crystal; space group; case; functional; remark; result
hydroxylated alpha-Al2O3 (0001) carrying 15.3 × 10¹⁴ bridging OH/cm²; -; "band of the bend of OH bonded to two Al (mixed with the Al-O stretch of OH bonded to two Al; the 3rd highest in wavenumber of 3 such; one mode per cell) at the reacting site after the step Ru(chd)(CO)3 → Ru(chd)(CO)2* + CO (chd = 1,3-cyclohexadiene), computational cell 1.4 nm² in area"; PBEsol; "such values missed their lab check in r2SCAN+rVV10; the product may have lower forms; less sure, as it couples to atoms that were held"; harmonic wavenumber 651 cm-1
potassium-doped HfO2, monoclinic P21/c polymorph, 6.25% cation-site substitution, 4.69% of O sites vacant as compensation; -; cell and ions relaxed to zero stress, single Hf30K2O61 SQS cell; PBEsol; -; "mean static permittivity (at fixed strain) 17.8; lowest principal static permittivity (at fixed strain) 15.2; middle principal static permittivity (at fixed strain) 18.9; highest principal static permittivity (at fixed strain) 19.1"
aqueous Ge-O scission with H2O2 as the etching species (no O-O cleavage, GeF3-OGe(OH)3 cluster for GeO2); -; 3 additional explicit water molecules, 1 M etchant, associative mechanism; LC-ωPBE-D3(BJ)/SMD//B3LYP-D4; "this method missed its lab check; the change with temperature is unreliable"; log10 of the Eyring rate per bond in s⁻¹ (80 °C, 1 mol/L of etchant) 6.1
cubic Ga3AlP4; P-43m; Y_Al center, ordered compound, μi set to the pure elements; r2SCAN with HSE06 band edges; not checked against measurements; "formation energy with Fermi level in mid gap 0.31 eV; most stable charge with Fermi level in mid gap 0.00 e"
(0001) surface of β-Si3N4 bearing 6.0 NH2 and 6.0 NH per nm², with 4.0 NH2 per nm² replaced by F; -; one impact of a neutral 25 eV Ar atom, incident along the normal, aimed at a point 0.1 Å from the highest Si atom, on a line that passes 0.54 Å from H 0.8 Å above the top and 0.95 Å from N at the top, slab at 0 K, at the moment of the greatest force on the projectile; r2SCAN+rVV10 on r2SCAN geometries; "not checked against measurements; one trajectory, not a mean"; potential energy (relative to the slab at rest and the projectile far away) 14.71 eV
clean Ta(110); -; "surface Ta atom (bonded to 2 H and 10 Ta, and to Si of the adsorbate; 0.1 Å above the adsorbate-free surface's top heavy atom) beside the adsorbed product of the step SiH3* → SiH2* + H* (earlier: SiH4 dissociates at its bond to H), surface concentration Γ = 0.81 nm⁻²"; r2SCAN+rVV10; the product may have lower forms; "shortest bond length Ta-H 2.04 Å; longest bond length Ta-H 2.07 Å; shortest bond length Ta-Ta 2.84 Å; longest bond length Ta-Ta 3.38 Å; bond length Ta-Si (to the adsorbate) 3.00 Å"
inverse spinel zinc orthostannate; P4122; As_Zn center, Wyckoff 4a site, 6-fold coordinated by O, mean neighbour distance 2.13 Å; r2SCAN with HSE06 band edges; -; "zero phonon line (hole capture at charge +1) 1.82 eV; relaxation energy (hole capture at charge +1) 1.03 eV; mean phonon energy (hole capture at charge +1) 57 meV; lower bound on the Huang Rhys factor (hole capture at charge +1) 18.1; classical barrier to nonradiative capture (hole capture at charge +1) 0.15 eV; emission width at 300 K (hole capture at charge +1) 0.63 eV"
GaN (gallium(III) nitride); -; Pd_Ga center, q = -1, S = 1, approx. Cs point group; PBEsol on HSE06 geometries; -; "net spin on all the Ga atoms 0.09 electrons; net spin on all the N atoms 0.88 electrons; net spin on all the Pd atoms 1.03 electrons"